First-principles data

Formula & Functional & new V–C bond length in the first product [angstrom] & Mayer bond order of the first product's new vanadium–carbon bond & q_V (Hirshfeld, product 1) [e] & Zn-Cl distance (new bond, second product) [angstrom] & Mayer bond order between the newly bonded Zn and Cl atoms in the second product & q(Zn) (Hirshfeld, second product) [e] \\
\hline
ligand redistribution VCl$_{4}$(g) + Zn(C$_{2}$H$_{5}$)$_{2}$(g) → V(C$_{2}$H$_{5}$)Cl$_{3}$(g) + Zn(C$_{2}$H$_{5}$)Cl(g) & ωB97X-D3(BJ) & 1.96 & 1.10 & 0.33 & 2.11 & 1.02 & 0.50 \\